First-principles data

PBEsol+SOC run on Sc2FeCo3 (P63/mmc) finished: DOS within ~0.4 eV of EF = 1.131 states/eV per atom, largest on-site spin moment = 1.946 Bohr magnetons, highest atom-resolved orbital moment mL in absolute value = 0.057 Bohr magnetons
DFT-PBEsol run on W2Nb5 (I4/mmm, tetragonal), neutral Nb-site vacancy (V_{Nb}) (site 1 of 3), 35 atoms/cell finished: DOS within ~0.4 eV of EF = 0.950 states/eV per atom
hybrid DFT (HSE06) run on Nb5Ge2Sb (I4/mcm, tetragonal) finished: DOS within ~0.4 eV of EF = 0.449 states/eV per atom
BEEF-vdW run on Al12RhRu (Amm2, orthorhombic), neutral Rh-on-Ru antisite defect (Rh_{Ru}), 56 atoms/cell finished: DOS within ~0.4 eV of EF = 0.334 states/eV per atom
DFT (LDA) run on Al3MgBa2Ge4 (C222, orthorhombic) finished: DOS within ~0.4 eV of EF = 0.300 states/eV per atom
DFT (r2SCAN) run on BiIn2Te (R-3m, rhombohedral), neutral Bi-on-In antisite defect (Bi_{In}), 28 atoms/cell (remark: doubtful) finished: DOS within ~0.4 eV of EF = 0.375 states/eV per atom
DFT-PBEsol run on Pd2CaSb (Pnma, orthorhombic), Ba substituting for Ca (Ba_{Ca}), 1/8 substitution finished: DOS within ~0.4 eV of EF = 0.328 states/eV per atom
DFT (r2SCAN) run on MoTi3Si4 (Pm, monoclinic), neutral Ti-on-Mo antisite defect (Ti_{Mo}), 32 atoms/cell finished: DOS within ~0.4 eV of EF = 0.499 states/eV per atom
hybrid DFT (HSE06) run on NbZr5C6 (C2/m, monoclinic), N substituting for C (N_{C}) (site 2 of 2), 1/18 substitution finished: DOS within ~0.4 eV of EF = 0.174 states/eV per atom
DFT (r2SCAN) run on Zr3Sc5Fe2Co6 (C2) finished: DOS within ~0.4 eV of EF = 0.596 states/eV per atom, electron spin polarization in an energy window around EF = -8.75 %, largest on-site spin moment = 1.131 Bohr magnetons, mixing energy relative to Sc4FeCo3 and Zr4FeCo3 in the I4/mmm structure = -50.35 meV atom⁻¹
r²SCAN+D3(BJ) run on NbHf2S3Te3 (P3m1, trigonal), neutral Te-site vacancy (V_{Te}) (site 3 of 3), 36 atoms/cell finished: DOS within ~0.4 eV of EF = 0.470 states/eV per atom
DFT (LDA) run on Zn4Au2Mg3 (C2/m, monoclinic), Li substituting for Zn (Li_{Zn}) (next to 2 Au, 6 Mg and 2 Zn), 1/16 substitution finished: DOS within ~0.4 eV of EF = 0.296 states/eV per atom
DFT (r2SCAN) run on ordered Zr0.5Ti0.5Se2 (P2/m, monoclinic), Li substituting for Ti (Li_{Ti}), 1/4 substitution finished: DOS within ~0.4 eV of EF = 0.417 states/eV per atom
DFT (r2SCAN) run on Al2ZnNi3 (P4/mmm, tetragonal), Pb substituting for Al (Pb_{Al}), 1/8 substitution finished: DOS within ~0.4 eV of EF = 0.486 states/eV per atom
WC run on Zn3Ni2Nb (P4/mmm, tetragonal) finished: DOS within ~0.4 eV of EF = 0.548 states/eV per atom
r²SCAN+SOC run on CuPdLaCa (F-43m, cubic), neutral Cu-on-Pd antisite defect (Cu_{Pd}), 32 atoms/cell finished: DOS within ~0.4 eV of EF = 0.618 states/eV per atom